Simulation summary

crystal; space group; system; functional; E_form [eV]
ordered Cd0.5Zn0.5Se0.75Te0.25; Pm; neutral Cd-on-Te antisite defect (next to 1 Cd and 3 Zn), 32-atom cell, from the pure elements; MACE-MPA-0 (machine-learned potential); 2.5